Formula, Space group, System, Method, Remark, Result
Cu substituting for Si at the Σ5 (310)[001] symmetric tilt grain boundary in fluorite CoSi2, -, "most stable site, one solute atom per 0.89 nm²", r2SCAN meta-GGA, -, shortest Cu–Co interatomic distance involving the solute 2.37 Å; shortest Cu–Si interatomic distance involving the solute 2.37 Å; Q_Bader(Cu solute) -0.28 e; Voronoi polyhedral volume of the Cu solute atom 14.7 Å^3
gaseous RuMeF3⁻, -, "quartet, anion of: trifluoro(methyl)ruthenium", PBE0-D3(BJ)//ωB97X-D3(BJ), -, electronic energy of the doublet relative to the quartet 0.60 eV
amorphous Al2O3 surface with an OH density of 7.2 nm⁻², -, "reaction acetone → acetone* (bound by its C and its O), 1.11 nm² of surface per supercell", ωB97M-V//r2SCAN+rVV10, r2SCAN+rVV10 missed its lab check on barriers; a lower path may exist; includes a surface proton's move; one patch of a glass that a learned potential made; the slab has a lower form, "ETS − EIS, with the adsorbed state as initial state (IS) 1.19 eV"
reaction Ir(chd)* → Ir(cyclo[CH2CHCHCHCHCH])* + H* on Ir(111), -, "chd: 1,3-cyclohexadiene", harmonic transition-state theory on rev-vdW-DF2, this method missed its lab check on barriers, "log₁₀ of the forward rate constant kf (s⁻¹) at 200 °C 8.1; log₁₀ of the forward rate constant kf (s⁻¹) at 300 °C 8.8; log₁₀ of the forward rate constant kf (s⁻¹) at 400 °C 9.4; log10 of the reverse rate constant in s⁻¹ at 300 °C, per site at unit coverages 7.1"
bare Ru(0001), -, "reaction Ru(EtCp)2 → C14H17Ru* + H* (by C-H scission; Ru(EtCp)2 = bis(ethylcyclopentadienyl)ruthenium) at a full inhibitor layer of 1,2,4-triazole (bound by triazole → C2H3N3*; 3.8 per nm²), less one molecule per cell,, 1.57 nm² cell", optB88-vdW//r2SCAN+rVV10, not checked against measurements, "ETS − E(separated reactants) -0.30 eV; ETS − EIS, with the adsorbed state as initial state (IS) 0.91 eV; shift of the transition-state energy by the inhibitor, inhibited less uninhibited surface, each at its best site 1.38 eV; reaction energy to the adsorbed products, relative to the separated reactants -1.02 eV"
low-density non-crystalline InGaZnO4 (mass density 5.53 g/cm³), -, "O atom (bonded to 2 Ga and 1 Zn at 1.83 to 2.09 Å), quenched, defect-free, sample ID 3", r2SCAN meta-GGA, such values missed their lab check; a learned potential made the glass, ¹⁷O C_Q 4.00 MHz; η (EFG) 0.70
gaseous Ni(CO)3(NMe3), -, name: tricarbonyl(trimethylamine)nickel, ωB97M-V without VV10//ωB97X-D3(BJ), -, molecular dipole moment 4.22 D
clean β-Si3N4(0001) surface, -, "band of the symmetric C-H stretch of CH2 bonded to C and N (one mode per cell) at the reacting site after the step Hf(NEtMe)4 → Hf(NEtMe)3* + NEtMe*, computational cell 1.5 nm² in area", r2SCAN+rVV10, not checked against measurements; the product may have lower forms, IIR per cell (E ⊥ surface) 3.8 km/mol
amorphous InGaZnO_x (In/Ga/Zn molar ratio 4/1/1), -, "O atom (neighbours Zn at 1.95 Å (which has 4 O), Zn at 1.99 Å (5 O), Zn at 2.13 Å (4 O), In at 2.14 Å (3 O); 3.32 Å from the defect) at an O vacancy holding one H (charge 0; as H on metal; the missing O was bonded to 1 In and 2 Ga; nearest metals In at 1.9 Å, Zn at 2.0 Å, In at 2.4 Å, In at 2.5 Å and Ga at 3.4 Å)", LAK on r2SCAN geometries, not checked against measurements; a learned potential made the glass; the structure isn't a minimum in HSE06; this form is never the stable one in HSE06, Fermi contact coupling A_iso of ¹⁷O -33.2 MHz; ¹⁷O hyperfine tensor eigenvalue closest to zero -22.4 MHz; principal ¹⁷O hyperfine coupling constant of intermediate magnitude -22.6 MHz; principal value of A(¹⁷O) with the largest magnitude -54.5 MHz
beta-Ga2O3, C2/m, "C on O's site next to interstitial H, charge +3, at a 3-fold site of O, C1 but nearly Cs symmetry, local vibrational mode: the 2nd highest of 5, a bend or wag of H across its bond to C", RPBE at r2SCAN's lattice, -, harmonic vibrational frequency 1318 cm^-1
"gaseous N,N'-diisopropylformamidine (HiPr-fmd)", -, "C atom (bonded to H, N and 2 C; C-N 1.46 Å, C-C 1.52 to 1.53 Å), free gas-phase molecule", RPBE ΔSCF on r2SCAN+rVV10 geometries, -, C 1s XPS binding energy on the vacuum scale with single-line experimental calibration 291.44 eV; C 1s binding energy shift relative to C bonded to 4 H in gas-phase CH4 0.60 eV
gaseous SiCl2(CH2CH2CH3)(cyclo[NSiH2NHSiH2]), -, -, ωB97X-D3(BJ), -, molecular dipole moment 2.85 D
the gas-phase reaction PCl4 → PCl3 + Cl, -, -, a collision-limit estimate on ωB97M-V//PBE0-D3(BJ), not checked against measurements, upper bound on log10(k∞/s⁻¹) at 200 °C 6.0; upper bound on log10(k∞/s⁻¹) at 300 °C 7.7; upper bound on log10(k∞/s⁻¹) at 400 °C 8.9
bare Cu(111) surface, -, "surface Cu atom (bonded to 9 Cu, and to Al of the adsorbate; level with the adsorbate-free surface's top heavy atom) beside reacted AlH3(NEtMe2) (split into C4H13AlN (on Cu) and H (on Cu)), surface concentration Γ = 1.14 nm⁻²", RPBE ΔSCF on r2SCAN+rVV10 geometries, "its lab check passed, but had no case like this; other products may be lower", "EB(Cu 2p3/2) (EF = 0, calibrated to one experimental line) 932.66 eV; Cu 2p3/2 relative binding energy (substrate line set to zero) -0.15 eV"
single N_Mo defect on a site 0.7 Å under the stepped (321) surface of Mo, -, N displaced from the lattice site after relaxation, rev-vdW-DF2, "this method missed its lab check on pure metals; metastable, as the impurity lies lower away from the site", "N-on-Mo defect formation energy E_f (chemical potentials: gas-phase NH3 − 3/2 H2 for N, elemental solid for Mo) 0.35 eV; E_segr from a like site at 4.0 Å depth to this site (negative if exothermic) -1.86 eV"
amorphous In-Ga-Zn oxide (In:Ga:Zn = 2:1:2), -, "In atom (bonded to 5 O and 1 H; to 6 O without the defect; 2.22 Å from the defect) at an O vacancy holding one H (charge -1; as H on metal; the missing O was bonded to 1 In, 1 Ga and 1 Zn; nearest metals Ga at 1.9 Å, Zn at 1.9 Å, In at 2.2 Å, In at 3.5 Å and Ga at 3.5 Å)", LAK on r2SCAN geometries, "such values missed their lab check, which had only other elements; a learned potential made the glass; it may ionize in a larger cell; metals trap two of the electrons, and in HSE06 such forms are almost never as stable as charge +1", ¹¹⁵In quadrupolar coupling constant C_Q -254 MHz
solid Zr(hmds)(C5H5)Cl2, -, "molecular crystal, sp. gr. P-1, Z(primitive) = 2, assumed isotypic with the Ti analogue", PBE0-D4//rev-vdW-DF2, the same calculation in rev-vdW-DF2 missed its lab check on differences between like compounds, E_sub (no ZPE or thermal corrections) 105.8 kJ/mol; Δ_subH at 298 K (approximated by static Δ_subE − 2RT) 100.8 kJ/mol; ΔE_disp (D4 part of the static sublimation energy) 113.9 kJ/mol
Al on Ga's site with added F near the interface of amorphous SiO2 on amorphous InGaZnO4 (model 2), -, distance from interface 1 into the amorphous InGaZnO4: 6.4 Å, HISS, one site in one model; includes a wider rearrangement of the stack; an unsure charge correction; its depth differs with its charge; not checked against measurements, "energy gain on capture of a free F atom (positive if bound), Fermi level at the a-InGaZnO4 valence band maximum 6.60 eV"
In-Ga-O in the amorphous phase (In:Ga at. ratio 3:1), -, "O atom (neighbours Ga at 1.85 Å (which has 5 O), Ga at 1.92 Å (5 O), In at 2.19 Å (6 O)), quenched, defect-free, sample ID 4", r2SCAN ΔSCF, not checked against measurements; a learned potential made the glass, oxygen 1s core-level binding energy minus its mean value in the film without defects -0.52 eV
rutile TiO2, P42/mnm, "Fe on Ti's site, charge 0, spin 2, about D2h symmetry, nucleus: O with 3 Ti at 1.95 to 1.96 Å, 4.54 Å from the atom with the most spin, mean of 2 alike", PBEsol on HSE06 geometries, -, ¹⁷O hyperfine coupling (Axx + Ayy + Azz)/3 -0.50 MHz; ¹⁷O anisotropic hfi parameter (A∥ − a)/2 -0.26 MHz; oxygen-17 quadrupole coupling constant (QCC) 0.89 MHz; local spin population from Voronoi analysis 0.006 electrons
amorphous InGaZnO_x (In/Ga/Zn molar ratio 1/3/2), -, "O atom (neighbours Ga at 1.93 Å (which has 5 O), Ga at 1.94 Å (5 O), Zn at 2.04 Å (5 O), In at 2.16 Å (5 O)), quenched, defect-free, sample ID 7", r2SCAN ΔSCF, not checked against measurements; a learned potential made the glass, oxygen 1s core-level binding energy minus its mean value in the film without defects 0.22 eV
gaseous Al(NMe2), -, name: (dimethylamido)aluminium, ωB97M-V//ωB97X-D3(BJ), not checked against measurements, adiabatic ionization energy 7.71 eV
free-standing (001) slab of monoclinic (P21/c) ZrO2 with 6 cation layers, -, "biaxially strained by +1.5%, no adsorbates", PBEsol on r2SCAN+rVV10 geometries, not checked against measurements, "E_surf (mean of both faces, relative to the equally strained crystal) 1.57 J/m2; excess energy over the strain-free bulk monoclinic polymorph (P21/c) 476.5 meV per cation; energy of the corresponding bulk at the same strain with respect to unstrained monoclinic (P21/c) bulk 24.7 meV per cation; magnitude of the vacuum-level offset between the two faces 0.00 eV"
wurtzite GaN alloyed with B at 20.8% of the cation sites, -, "zero external stress, random alloy modelled by one Ga38B10N48 SQS, no domain walls", DFT (PBEsol), not checked against measurements, C11 400 GPa; C12 138 GPa; C13 94 GPa; C33 382 GPa; C44 103 GPa
amorphous SiO2 with 4.1 OH per nm², -, "(2,4-dimethylpentadienyl)(ethylcyclopentadienyl)ruthenium adsorbed on a full inhibitor layer of trimethoxy(propyl)silane (bound by Si(nPr)(OMe)3 + H* → SiC5H13O2* + CH4O; 2.8 per nm²), 1.45 nm² cell, gas at 10 Pa", transition-state theory on ωB97M-V//r2SCAN+rVV10, not checked against measurements; one patch of a glass that a learned potential made; the slab has a lower form; with estimated vibrations, "common logarithm of the fraction of sites occupied by the intact molecule at equilibrium at 250 °C, disregarding reactions -8.6"
unsupported (101) nanosheet comprising 4 cationic layers of orthorhombic Pca21-HfO2, -, "polar axis [001], no adsorbates", HSE06 on r2SCAN+rVV10 geometries, not checked against measurements, "total energy of the corresponding bulk phase relative to the bulk m-phase (P21/c) 72.4 meV per cation; difference in vacuum energy level, positively poled face minus negatively poled face -1.20 eV"
the reaction AlH(N(CH3)3)* → AlH* + N(CH3)3* on W(110), -, -, optB88-vdW//rev-vdW-DF2, the same calculation in rev-vdW-DF2 missed its lab check, barrier height from the adsorbed reactant to the transition state 1.11 eV
In-Zn-O in the amorphous phase (In:Zn at. ratio 1:3), -, "O atom (bonded to 1 In and 3 Zn; 3.89 Å from the defect) at an O vacancy holding one H (charge -1; as H on metal; the missing O was bonded to 1 In and 3 Zn; nearest metals Zn at 1.5 Å, Zn at 1.8 Å, In at 2.0 Å, Zn at 2.5 Å and Zn at 3.1 Å)", LAK on r2SCAN geometries, "such values missed their lab check; a learned potential made the glass; it may ionize in a larger cell; metals trap two of the electrons, and in HSE06 such forms are almost never as stable as charge +1", ¹⁷O C_Q 2.53 MHz
initially clean asymmetric-dimer Si(100)-p(2×2) with HF added to a coverage of 5.1 × 10¹⁴ cm⁻², -, "recoil ejection of F from the surface, 7.753 eV F recoil perpendicular to and away from the surface, outermost site, 1 F–Si surface bond, cell area 1.18 nm², 0 K, one run", r2SCAN molecular dynamics, -, "peak magnitude of the restoring force acting on the F recoil 4.12 eV/Å; height gained by the fluorine atom at the force maximum 0.54 Å; θ_exit (from the surface normal, as the F comes clear) 27 deg; lateral kinetic energy of the F atom as it clears the surface 0.19 eV; E_kin of the slab at the instant the ejected F clears the surface 0.55 eV; largest slab-atom displacement at the moment the ejected F comes clear 0.69 Å"
the first transition state in the aqueous cleavage of the Si-N bond of Si(NHSiH3)3-NH2 (a cluster model of silicon nitride) by F⁻ with NH4⁺, -, "3 further explicit waters, etchant at 1 mol/L, its parts already together, associative path; at this point: Si-F forms", B3LYP-D4/C-PCM, -, Si–N_LG distance (LG: leaving group) 1.831 Å; magnitude of the unstable-mode frequency 125 cm^-1; bond-forming Si–F distance 2.261 Å; angle between the forming bond and the leaving-group bond 77 deg
Al5W, P6322, "vacant Al site, 2d Wyckoff site of Al", RPBE + dilute-defect thermodynamics, not checked against measurements, effective defect formation energy in the stoichiometric compound at low temperature 1.73 eV
the reaction CH3CHCH2* → CH2CHCH2* + H* on Co/Si-terminated CoSi(100) precovered with 15.4 Si per nm², -, 1.17 nm² cell, harmonic transition-state theory on r2SCAN+rVV10//rev-vdW-DF2, "the same calculation in rev-vdW-DF2 missed its lab check on clean surfaces' barriers; the barrier may be too high, as the path starts above the reactants' lowest state; the surface itself rearranges; the layer rearranges into a higher form than its reference, and a lower one may exist; the slab's lower magnetic state isn't used", log10 of the probability of reaction per surface impingement from the gas at 300 °C -3.2